ScBiRu2O6 (R3), Mg replacing Sc (Mg_Sc), sublattice concentration 1/4 | r²SCAN+SOC (remark: doubtful: the average over energy may be far from the value at the Fermi level itself, and can even change the other way) | N(E) within ~0.4 eV of EF: 0.661 states/eV per atom
Hf6Ir5Rh (P-1), neutral Hf interstitial (Hf_i), simulation box of 24 atoms | r²SCAN+SOC | N(E) within ~0.4 eV of EF: 0.482 states/eV per atom
MoAl5 (R-3c), Zn replacing Mo (Zn_Mo), Zn doping level: 25% | r²SCAN | N(E) within ~0.4 eV of EF: 0.347 states/eV per atom
Hf3Ta2Ga3 (P6_3/mcm) | LDA | N(E) within ~0.4 eV of EF: 0.594 states/eV per atom
MgPd2Cu (I4/mmm), Cd replacing Pd (Cd_Pd) (site 1 of 2), sublattice concentration 1/16 | r²SCAN+SOC | N(E) within ~0.4 eV of EF: 0.267 states/eV per atom
Cr3Ru (P4/mmm) | MS-PBEl (remark: doubtful) | N(E) within ~0.4 eV of EF: 0.724 states/eV per atom | spin polarization near EF: 34.05 % | highest spin moment of any atom: 1.439 Bohr magnetons
Ti2WGe2 (P4/mbm), Zr replacing Ti (Zr_Ti), sublattice concentration 1/12 | LDA | N(E) within ~0.4 eV of EF: 0.461 states/eV per atom
HfZr2TiSi8 (Amm2), Ta replacing Zr (Ta_Zr), Ta doping level: 16.7% | mBEEF | N(E) within ~0.4 eV of EF: 0.290 states/eV per atom
Zr4Nb2C3N3 (C2/m), neutral missing C atom (V_C) (site 2 of 2), simulation box of 36 atoms | PBEsol | N(E) within ~0.4 eV of EF: 0.309 states/eV per atom
ZrV2Ga4 (I4/mmm), Hf replacing Zr (Hf_Zr), sublattice concentration 1/4 | r²SCAN | N(E) within ~0.4 eV of EF: 0.437 states/eV per atom
Zr4NbC5 (R-3m), N replacing C (N_C) (site 1 of 3), N doping level: 20% | rev-vdW-DF2 | N(E) within ~0.4 eV of EF: 0.254 states/eV per atom
CaLa2RhS4O2 (P-1) | HSE06 | N(E) within ~0.4 eV of EF: 0.206 states/eV per atom
YMnGe (Pnma), Fe replacing Mn (Fe_Mn), sublattice concentration 1/8 | HSE06 | N(E) within ~0.4 eV of EF: 0.449 states/eV per atom | total magnetic moment per cell: 0.045 Bohr magnetons | highest spin moment of any atom: 4.069 Bohr magnetons
Pt2Ni3CuAl6 (Cm) | LDA | N(E) within ~0.4 eV of EF: 0.310 states/eV per atom
Y2Pd5Si2 (P4/mmm), As replacing Si (As_Si), sublattice concentration 1/8 | r²SCAN+SOC | N(E) within ~0.4 eV of EF: 0.304 states/eV per atom
ScAg2O4 (I41/a) | optB88-vdW | N(E) within ~0.4 eV of EF: 0.511 states/eV per atom
Ba2VS4 (P2_1/m), Nb replacing vanadium (Nb_V), sublattice concentration 1/4 | PBEsol | N(E) within ~0.4 eV of EF: 0.411 states/eV per atom | spin polarization near EF: 74.03 % | total magnetic moment per cell: 4 Bohr magnetons | highest spin moment of any atom: 1.067 Bohr magnetons
CaPd6Sn6 (C2/m) | LDA | N(E) within ~0.4 eV of EF: 0.430 states/eV per atom
Fe3PtPd3Ni5 (Pm), neutral Ni-on-Pd antisite (next to 4 Fe, 3 Ni, 3 Pd and 2 Pt), 24-atom cell | r²SCAN+rVV10 | N(E) within ~0.4 eV of EF: 0.634 states/eV per atom | spin polarization near EF: -55.54 % | total magnetic moment per cell: 30.85 Bohr magnetons | highest spin moment of any atom: 3.423 Bohr magnetons
Hf3WO8 (P2) | r²SCAN+D3(BJ)-ATM | N(E) within ~0.4 eV of EF: 0.503 states/eV per atom
CsCl-type PdIn | PBEsol | N(E) within ~0.4 eV of EF: 0.366 states/eV per atom
PdAgTl2Cl6 (Fm-3m) | HISS | N(E) within ~0.4 eV of EF: 0.233 states/eV per atom
MnFe3 (P6_3/mmc) | AM05 | N(E) within ~0.4 eV of EF: 1.177 states/eV per atom | highest spin moment of any atom: 0.001 Bohr magnetons
Pt4Zn3Ga (Fmmm) | HSE06 | N(E) within ~0.4 eV of EF: 0.172 states/eV per atom